Crystal; Space group; Case; Functional; Remark; Result
MoS2Se2Ti; P3m1; uniaxial strain ε = -1% along [1-100]; vdW-DF-cx; doubtful; density of states within about 0.2 eV of the Fermi level 0.213 states/eV per atom
CNTaTi; R3m; -; DFT (LDA); -; "density of states within about 0.2 eV of the Fermi level 0.339 states/eV per atom; mean Fermi velocity 6.492 10⁵ m/s"
GdYBi2; R-3m; on the lattice of GdYSb2; PBEsol+U; doubtful; "density of states within about 0.2 eV of the Fermi level 0.162 states/eV per atom; spin polarisation near the Fermi level 6.62 %"
Co3Ge2SiTi3; P-62m; +1% biaxial strain in (0001), no Poisson relaxation; DFT (PBEsol); doubtful: the average over energy may be far from the value at the Fermi level itself, and can even change the other way; density of states within about 0.2 eV of the Fermi level 0.884 states/eV per atom
B2 AlRh; -; -; DFT (LDA); -; "density of states within about 0.2 eV of the Fermi level 0.260 states/eV per atom; mean Fermi velocity 5.836 10⁵ m/s"
Ge9Pb; Imm2; -; PBE+SOC; -; density of states within about 0.2 eV of the Fermi level 0.063 states/eV per atom
MoS4Zr; P-6m2; -; PBE+D3(BJ); doubtful; density of states within about 0.2 eV of the Fermi level 0.170 states/eV per atom
HfSi2Ti; Cmmm; -; DFT (PBE); -; density of states within about 0.2 eV of the Fermi level 0.533 states/eV per atom